DFT results

crystal & space group & system & method & remark & defect formation enthalpy ΔH_f [eV] \\
\hline
Nb₂GaN & P6₃/mmc, #194 & neutral interstitial argon (Arᵢ), 32-atom cell, from the pure elements & hybrid DFT (HSE06) & doubtful: it includes the strain energy of another functional's geometry & 8.59 \\